Simulation summary

HSE06 hybrid DFT run on Sc3RuC4 in C2/m, r2SCAN structure, axes b < c < a finished: vF (Fermi-surface average) = 4.87 ×10⁵ m/s
DFT (PBEsol) run on hexagonal Ca₅Pb₃ in P6₃/mcm, after r2SCAN structural relaxation finished: vF (Fermi-surface average) = 2.36 ×10⁵ m/s
LAK run on monoclinic Ir₂Al₉ in P2₁/c, r2SCAN-relaxed structure, a < b < c finished: vF (Fermi-surface average) = 5.98 ×10⁵ m/s
LAK run on rhombohedral K₄Au₇Ge₂ in R3̄m, after r2SCAN structural relaxation finished: vF (Fermi-surface average) = 5.64 ×10⁵ m/s
HSE06 hybrid DFT run on Heusler YPd₂Pb, after r2SCAN structural relaxation (remark: the lattice has imaginary phonons at 295 K in one or more functionals) finished: vF (Fermi-surface average) = 7.80 ×10⁵ m/s
r2SCAN meta-GGA run on cubic YSn₃, after r2SCAN structural relaxation finished: vF (Fermi-surface average) = 10.9 ×10⁵ m/s
r2SCAN + SOC run on rhombohedral Y₄Rh₉Si₅ in R3̄m, after r2SCAN structural relaxation finished: vF (Fermi-surface average) = 4.37 ×10⁵ m/s
DFT (PBEsol) run on YMgAg in P-62m, r2SCAN structure finished: vF (Fermi-surface average) = 4.05 ×10⁵ m/s